We ran HSE06 (relaxed in HSE06) on F on O's site in amorphous In-Ga-Zn oxide (In:Ga:Zn = 1:3:2) (at an O site originally bonded to Ga at 1.82 Å, Ga at 1.88 Å, Zn at 1.94 Å) (remark: a learned potential made the glass; not checked against measurements; one site in one model) and found that its O-vacancy filling reaction energy vs. ½F2 (q_empty = 0, q_filled = +1, E_F at CBM, favorable below zero) is -3.81 eV and its O-vacancy filling reaction energy vs. ½F2 (q_empty = +2, q_filled = +1, E_F at CBM, favorable below zero) is -5.22 eV.

We ran PBEsol + non-self-consistent spin-orbit coupling on rescaled r²SCAN geometries on an isolated 1.71 nm thick (001) slab of TaP [I4_1md, #109] (thickness: 12 atomic layers, surfaces: nonequivalent, top termination: Ta, temperature: 300 K, current direction: less conductive in-plane <100>) (remark: not checked against measurements; functionals differ widely on its moments) and found that its ballistic conductance per unit width for a Fermi level shift of -0.2 eV is 9.25 G₀/nm, its ballistic conductance per unit width for a Fermi level shift of -0.1 eV is 8.64 G₀/nm, its ballistic conductance per unit width for a Fermi level shift of +0.1 eV is 6.92 G₀/nm and its ballistic conductance per unit width for a Fermi level shift of +0.2 eV is 5.42 G₀/nm.

When ZnEt2 adsorbed on hydroxylated α-Al2O3(0001), with 15.3 bridging OH per nm² (coverage 0.73 per nm², intact) is calculated with ωB97M-V//r²SCAN+rVV10 (remark: not checked against measurements), the adsorbate binding energy E_b (more negative = stronger binding) is -0.90 eV.

We ran r²SCAN-D4//ωB97X-D3(BJ) on the product complex of the gas-phase ligand exchange SiH(N(CH3)2)3 + Al(CH3)3 → Si(CH3)(N(CH3)2)3 + AlH(CH3)2 (S = 0) (remark: not checked against measurements) and found that its ΔH_298 with respect to the isolated reactants is -93.5 kJ mol⁻¹.

When a full inhibitor layer of imidazole (bound by imidazole → C3H3N2* + ½ H2) on bare Mo(110) (1.54 nm² cell, 5.9 molecules per nm²) is calculated with RPBE//r²SCAN+rVV10 (remark: r2SCAN+rVV10 missed its lab check on layers' densities and losses), the mean reaction energy per molecule is -0.29 eV and the ΔE for re-adding the most weakly bound molecule to the layer is 1.55 eV.

We ran harmonic transition-state theory on r²SCAN+rVV10//rev-vdW-DF2 on CH3I(ads) → CH3(ads) + I(ads) on the W(110) surface (remark: the same calculation in rev-vdW-DF2 missed its lab check on barriers) and found that its log₁₀ of the forward rate constant k_f (s⁻¹) at 200 °C is 10.7, its log₁₀ of the forward rate constant k_f (s⁻¹) at 300 °C is 11.1, its log₁₀ of the forward rate constant k_f (s⁻¹) at 400 °C is 11.4, its log10 k_b (s⁻¹ per site, unit coverages) at 300 °C is -10.0 and its log10 of the fraction of gas-phase collisions with the surface that lead to reaction at 300 °C is 0.0.

We ran r2SCAN on Cl interstitial in amorphous InGaZnO4 (cooling rate 270 K/ps) (charge -1, as a chloride ion, with Cl bonded to In at 2.58 Å, In at 2.71 Å) (remark: a learned potential made the glass) and found that its largest harmonic vibrational wavenumber with only the defect atoms free to move is 217 cm-1 and its AIM charge q(Cl) of that atom is -0.68 e.

When the aqueous cleavage of the Si-O bond of SiF3-OSi(OH)3 (a cluster model of SiO2) by HF2⁻ with NH4⁺ (3 further explicit waters, etchant at 1 mol/L, its parts already together, associative path) is calculated with ωB97M-V/C-PCM//B3LYP-D4 (remark: this method missed its lab check), the fourth transition-state free energy with respect to infinitely separated reactants (silicon–oxygen bond cleavage, 25 °C) is -21.3 kJ mol⁻¹ and the Gibbs free energy change from the separated reactants to the product complex at 25 °C is -23.9 kJ mol⁻¹.

When the reaction CHCCHCCH* + O* → CHCCHCC* + OH* on the Ru(0001) surface is calculated with RPBE//rev-vdW-DF2 (remark: not checked against measurements), the reaction energy with each species adsorbed separately is 0.78 eV.

We ran r2SCAN on a Ga atom (with a share of the trapped electrons; neighbours O at 1.87, 1.88 and 1.99 Å; nearest metal Ga at 2.65 Å; 2.61 Å from the defect) at an O vacancy holding one H (charge -1; as H on metal; the missing O was bonded to 1 In and 2 Ga; nearest metals Ga at 2.0 Å, In at 2.1 Å, Ga at 2.2 Å, Ga at 2.6 Å and Ga at 3.4 Å) in amorphous In-Ga-Zn oxide (In:Ga:Zn = 2:3:1) (remark: such values missed their lab check; a learned potential made the glass; it may ionize in a larger cell; metals trap two of the electrons, and in HSE06 such forms are almost never as stable as charge +1) and found that its C_Q (e²qQ/h) of ⁷¹Ga is 22.0 MHz and its asymmetry parameter η of the electric field gradient tensor is 0.72.

We ran ωB97M-V//ωB97X-D3(BJ) on gaseous OsI4 (name: osmium tetraiodide) (remark: not checked against measurements) and found that its vertical IE is 8.24 eV and its adiabatic electron affinity E_ea is 3.58 eV.

When the reaction Mo((CH3)3CN)2(N(CH3)2)(NH2)* → Mo((CH3)3CN)2(N(CH3)2)* + NH2* on Mo/N-terminated β-Mo2N(001) is calculated with r²SCAN+rVV10//rev-vdW-DF2 (remark: the same calculation in rev-vdW-DF2 missed its lab check; the program warned about an electronic state), the transition-state energy relative to the adsorbed reactant is 1.07 eV.

When monolayer Ga2S3 in the α-In2Se3 structure (+2% in-plane biaxial strain, relaxed starting from a polar phase, metal coordination number 4 in the lower sublayer and 6 in the upper) is calculated with r²SCAN+rVV10 (remark: not checked against measurements), the a-axis lattice constant is 3.665 angstrom, the thickness d (outermost atomic plane to outermost atomic plane) is 5.84 angstrom, the height of the middle anion above the metals' mean is 0.331 Å, the 2D polarization P_z (+z upward, normal to the layers) is -13.59 pC/m, the out-of-plane electrostatic potential difference Δφ, vacuum above minus below is -1.534 V and the mean in-plane 2D stress (positive if tensile) is 2.96 N/m.

We ran HSE06 on r²SCAN geometries on the (111) coherent twin boundary in GaP [F-43m, #216] (rotation-type twin, free-carrier density 10×10²⁰ e⁻/cm³) (remark: not checked against measurements; the cell has little or no gap) and found that its planar fault energy is 15.4 mJ/m².

When AlHF⁺ formation from gas-phase AlHF2 (e⁻ + AlHF2 → AlHF⁺ + F + 2e⁻) is calculated with r²SCAN-D4//ωB97X-D3(BJ) (remark: not checked against measurements), the thermodynamic threshold energy at 0 K is 14.53 eV.

We ran transition-state theory on r²SCAN+rVV10 on the reaction O-H* + Ru(chd)(CO)3 → O-Ru(CO)3(chd·H)* (Ru(chd)(CO)3 = tricarbonyl(1,3-cyclohexadiene)ruthenium) on amorphous TiO2 surface bearing 4.1 OH groups per nm² (1.46 nm² periodic slab, gas held at 10 Pa) (remark: this method missed its lab check on sticking probabilities; one patch of a glass that a learned potential made) and found that its activation energy for reaction out of the adsorbed state from the Arrhenius equation at 250 °C is 0.82 eV, its log₁₀ of the Arrhenius prefactor for the surface reaction starting from the adsorbed state, in s⁻¹, at 250 °C is 11.9, its log10(k/s⁻¹) from the adsorbed state at 250 °C is 4.0, its lg(k_rev/s⁻¹), T = 250 °C is 5.1 and its log10 of the forward turnover frequency in s⁻¹ at 250 °C, neglecting the reverse reaction is -2.1.

When a Ge_Ta center in θ-TaN [P-6m2, #187] is calculated with RPBE (remark: not checked against measurements), the lowest principal value of the force dipole tensor (positive when it dilates the crystal) is 0.4 eV, the second-largest principal component of the elastic dipole tensor (positive if the defect expands the lattice) is 0.4 eV and the maximum eigenvalue of the elastic dipole tensor P_ij (positive = expansive) is 8.9 eV.

We ran B2GP-PLYP-D3(BJ)//ωB97X-D3(BJ) on the gas-phase dissociative ionization e⁻ + GeMe3 → GeMe2⁺ + CH3 + 2 e⁻ (remark: not checked against measurements) and found that its thermodynamic threshold energy at 0 K is 9.85 eV.

When a vacuum-separated ZrO2 (110) slab containing 8 cation layers and constructed from the monoclinic structure (space group P21/c) (3 O adsorbed as peroxide per 39 Å² cell on each surface) is calculated with r²SCAN on r²SCAN+rVV10 geometries (remark: not checked against measurements), the specific surface energy (mean of both faces, relative to the crystal and free O2 at 0 K) is 2.16 J/m2, the E − E_ref (ref.: bulk monoclinic P21/c with isolated O2 at 0 K) is 649.7 meV per cation, the surface peroxide formation energy E_f per extra O atom (bare slab reference, O2 reservoir, negative if favorable) is 0.536 eV and the absolute vacuum-level difference between the two surfaces is 0.00 eV.

We ran rev-vdW-DF2//r²SCAN+rVV10 on the reaction O-H* + Hf(NEtMe)4 → O-Hf(NEtMe)3* + HNEtMe (Hf(NEtMe)4 = tetrakis(ethylmethylamido)hafnium) on native oxide of molybdenum, modeled as amorphous MoO3 with 4.1 OH per nm² (supercell area of 1.46 nm²) (remark: not checked against measurements; one patch of a glass that a learned potential made) and found that its reaction energy before product desorption, relative to the separated reactants is -2.51 eV, its overall energy change of reaction from isolated reactants to isolated products is -1.83 eV and its by-product desorption energy is 0.68 eV.

We ran CCSD(T)//ωB97X-D3(BJ) on the gas-phase dissociative electron attachment e⁻ + WHF → WF + H⁻ (remark: not checked against measurements) and found that its thermodynamic threshold energy at 0 K is 2.34 eV.

When the reaction O-[C3H9Si]* + Ru(dmpd)2 → O-Ru(dmpd)* + [C3H9Si]dmpd (Ru(dmpd)2 = bis(2,4-dimethylpentadienyl)ruthenium) at a full inhibitor layer of (dimethylamino)trimethylsilane (bound by SiMe3(NMe2) + H* → SiC3H9* + C2H7N; 0.7 per nm²) on methylated amorphous SiO2 (a model of SiOCH), with 2.8 Si-CH3 and 1.4 OH per nm² (1.45 nm² cell, gas at 10 Pa) is calculated with transition-state theory on HSE06-D3(BJ)//r²SCAN+rVV10 (remark: not checked against measurements; from a constrained structure, not a true saddle; one patch of a glass that a learned potential made; the slab may have a lower form; with estimated vibrations), the log10(k/s⁻¹) from the adsorbed state at 250 °C is -15.3.

We ran r2SCAN on an In atom (neighbours O at 2.08, 2.10, 2.13, 2.17 and 2.21 Å; nearest metal In at 3.23 Å; 4.84 Å from the defect) at an O vacancy (charge +1; the missing O was bonded to 2 In and 1 Zn; nearest metals In at 2.0 Å, Zn at 2.1 Å, In at 2.3 Å, In at 3.1 Å and Zn at 3.8 Å) in a-InZnO (In:Zn = 1:1) (remark: not checked against measurements; a learned potential made the glass; it may ionize in a larger cell; this method's Ga and In couplings were 30 to 70% too small in two measured radicals; the isotropic part lacks core polarization; this form is never the stable one in HSE06) and found that its isotropic hyperfine constant A_iso of ¹¹⁵In is 64.2 MHz, its smallest-magnitude principal value of the ¹¹⁵In hyperfine tensor is 61.5 MHz, its intermediate-magnitude principal value of the ¹¹⁵In hyperfine tensor is 62.5 MHz and its A_max(¹¹⁵In) (hyperfine principal value of largest magnitude) is 68.6 MHz.

We ran transition-state theory on rev-vdW-DF2//r²SCAN+rVV10 on tetrakis(dimethylamido)hafnium adsorbed on a full inhibitor layer of aniline (bound by aniline → C6H6N* + ½ H2; 2.0 per nm²), less one molecule per cell, on bare Co(0001) (1.47 nm² cell) (remark: not checked against measurements; it binds more strongly between the inhibitors; rates may be too high at low temperature; with estimated vibrations) and found that its k_B T² d ln k_des/dT for molecular desorption at 250 °C is 0.94 eV, its base-10 logarithm of the rate constant for desorption of the intact molecule in s⁻¹ at 150 °C is 7.9, its base-10 logarithm of the rate constant for desorption of the intact molecule in s⁻¹ at 250 °C is 10.1 and its base-10 logarithm of the rate constant for desorption of the intact molecule in s⁻¹ at 350 °C is 11.5.

We ran PBEsol on randomly located boron interstitial defects (B_i) in Ir [Fm-3m, #225] (N_defects/N_sites = 12.0/100) and found that its density of states at the Fermi level is 0.99 states/(eV atom).

We ran ωB97M-V/SMD//B3LYP-D4 on the aqueous reaction H2O + Si(OH)3(OGe(OH)3) → Si(OH)4 + Ge(OH)4 (undissociated molecules at 1 mol/L in pure water, no explicit solvent) (remark: checked against only a few measurements) and found that its reaction free energy at 25 °C is -4.6 kJ mol⁻¹ and its Δ_rE (electronic) is 15.2 kJ mol⁻¹.

We ran r²SCAN with HSE06 band edges on interstitial Pd in monoclinic HfO2 [P21/c] (remark: a lower state may be missing; a charge may not be stable; such peaks were too low in GaN) and found that its photoluminescence peak energy for radiative recombination of a valence-band hole with the defect in charge state +1 is 1.63 eV.

When AlH3* dissociation to AlH2* + H* on the Al3Sc(111) surface exposing both Al and Sc is calculated with rev-vdW-DF2 (remark: this method puts whole depositions too far uphill), the reaction energy with each species adsorbed separately is -0.38 eV.

When SiH3SiHSiH3 adsorbed on Si-terminated TiSi(210) (axes b < c < a) is calculated with RPBE//rev-vdW-DF2 (remark: the same calculation in rev-vdW-DF2 missed its lab check), the ΔE_f [SiH4(g)/H2(g) reference] is -0.72 eV.

When Ruddlesden-Popper Ca2ZrO4 ((001) film at -2% biaxial strain, space group Pbca, the ideal Ruddlesden-Popper cell's axes a ≤ b, single domain at 0 K and fixed strain) is calculated with PBEsol (remark: not checked against measurements), the average static dielectric constant is 21.6, the static dielectric constant perpendicular to the film is 16.7, the static relative permittivity along the a axis is 24.1, the static κ along the b axis is 24.1 and the static dielectric tensor component ε_cc is 16.7.

We ran rev-vdW-DF2 on the reaction Rh(acac)* + O* → Rh(CH3C(O)CHC(CH2)O)* + OH* on Rh(111) (acac: acetylacetonate) (remark: this method puts whole depositions too far uphill) and found that its reaction energy with each species adsorbed separately is -0.24 eV.

We ran RPBE//rev-vdW-DF2 on Cl atom adsorbed on the Al/Ni-terminated (110) surface of NiAl (remark: the same calculation in rev-vdW-DF2 missed its lab check on binding energies) and found that its harmonic free energy of adsorption at 10 Pa and 200 °C is -1.80 eV, its harmonic free energy of adsorption at 10 Pa and 300 °C is -1.60 eV and its harmonic free energy of adsorption at 10 Pa and 400 °C is -1.40 eV.